First-principles data

Calculations on GaAuTe2 in #156 (-2% (0001) biaxial strain) with LDA (remark: doubtful) yield a mean Fermi velocity of 3.693 10⁵ m/s.